Simulation summary

crystal  symmetry  case  functional  remark  result
anti-La2O3-type Mg3N2  -  +3% biaxial strain in the (11-20) plane  MACE-MPA-0 (machine-learned potential)  -  strain energy per atom 12.72 meV/atom; average in-plane stress (tensile positive) 5.597 GPa
TiNi5Cu2  I4/mmm  +1.6% biaxial strain in the (001) plane  r²SCAN  -  strain energy per atom 2.238 meV/atom; average in-plane stress (tensile positive) 2.229 GPa
Co6NiTa2V2  P3m1, #156  -1.5% biaxial strain in the (0001) plane  MACE-MPA-0 (machine-learned potential)  -  strain energy per atom 7.783 meV/atom; average in-plane stress (tensile positive) -6.704 GPa
ZrSnSSe3  -  sheet, +1% uniaxial strain in its plane, at right angles to a shortest lattice vector  MACE-MPA-0 (machine-learned potential)  -  strain energy per atom 0.589 meV/atom; σ_2D (uniaxial, tensile positive) 0.440 N/m
Sr2MgH6  P-3m1, #164  -1% uniaxial strain along [11-20]  PBEsol  -  strain energy per atom 0.395 meV/atom; uniaxial stress (tension positive) -0.953 GPa
Hf2MoWO10  Pm  +1% biaxial strain in the (001) plane, other dimensions held  r²SCAN  -  strain energy per atom 2.776 meV/atom; average in-plane stress (tensile positive) 3.824 GPa
YNi2Ga  P6_3/mmc, #194  -4.5% biaxial strain in the (0001) plane  PET-OMat-S (machine-learned potential)  -  strain energy per atom 53.15 meV/atom; average in-plane stress (tensile positive) -11.81 GPa
Cd3STe2  Imm2, #44  -3% biaxial strain in the (001) plane  SOGGA  -  strain energy per atom 8.044 meV/atom; average in-plane stress (tensile positive) -1.370 GPa
Cu2HfTe3  C2/m  -3.6% uniaxial strain along [100]  BEEF-vdW  -  strain energy per atom 8.004 meV/atom; uniaxial stress (tension positive) -2.804 GPa
TaP  I4_1md, #109  +1.6% uniaxial strain along [110], other dimensions held  HISS+SOC  -  strain energy per atom 6.199 meV/atom; uniaxial stress (tension positive) 7.821 GPa
V6WFe  Amm2, #38  +0.5% biaxial strain in the (001) plane  SevenNet-l3i5 (machine-learned potential)  -  strain energy per atom 0.443 meV/atom; average in-plane stress (tensile positive) 1.091 GPa
Ge5Si3C6  Cm  +2% biaxial strain in the (001) plane  r²SCAN  doubtful: two programs disagree under PBEsol  strain energy per atom 9.143 meV/atom
In4AlP4Sb  R3m, #160  -0.5% uniaxial strain along [0001]  r²SCAN  -  strain energy per atom 0.240 meV/atom; uniaxial stress (tension positive) -0.564 GPa
HfNb2Si2C5  R3m, #160  -4.5% biaxial strain in the (0001) plane, other dimensions held  PET-OMAD-S (machine-learned potential)  -  strain energy per atom 73.91 meV/atom; average in-plane stress (tensile positive) -22.31 GPa
Ba6SSe3Te2  C2/m, #12  -1.6% biaxial strain in the (100) plane  r²SCAN  -  strain energy per atom 6.378 meV/atom; average in-plane stress (tensile positive) -1.640 GPa
Al3Sc2In2N7  I4/mmm, #139  -1.5% biaxial strain in the (001) plane  PET-OMAD-S (machine-learned potential)  -  strain energy per atom 5.875 meV/atom; average in-plane stress (tensile positive) -6.192 GPa
PbGe4O9  C2  +3.6% uniaxial strain along [100], other dimensions held  r²SCAN  -  strain energy per atom 7.883 meV/atom; uniaxial stress (tension positive) 5.804 GPa
Lu2C2N4O  C2/c  -1.5% biaxial strain in the (001) plane, other dimensions held  PBEsol  -  strain energy per atom 5.608 meV/atom; average in-plane stress (tensile positive) -4.808 GPa
Hg3SSe2  P3m1, #156  +2% uniaxial strain along [0001]  Stillinger-Weber (force field)  -  strain energy per atom 2.174 meV/atom; uniaxial stress (tension positive) 1.299 GPa
Rh5Sn3  Cmmm  -3.6% biaxial strain in the (001) plane  r²SCAN  doubtful  strain energy per atom 41.62 meV/atom
monoclinic Y2O3  -  +4.5% biaxial strain in the (010) plane  PET-MAD-S 1.6+D3(BJ) (machine-learned potential)  -  strain energy per atom 42.87 meV/atom; average in-plane stress (tensile positive) 11.06 GPa
AlMo5  Cmmm, #65  +1.5% biaxial strain in the (010) plane, other dimensions held  PET-OMat-S (machine-learned potential)  -  strain energy per atom 9.999 meV/atom; average in-plane stress (tensile positive) 6.621 GPa
GeSi6C  Amm2  -0.75% uniaxial strain along [001]  PET-MAD-S 1.6 (machine-learned potential)  -  strain energy per atom 0.371 meV/atom; uniaxial stress (tension positive) -0.915 GPa
Sr4Hf3O10  I4/mmm, #139  -1% biaxial strain in the (110) plane  MACE-MPA-0 (machine-learned potential)  -  strain energy per atom 2.557 meV/atom; average in-plane stress (tensile positive) -2.821 GPa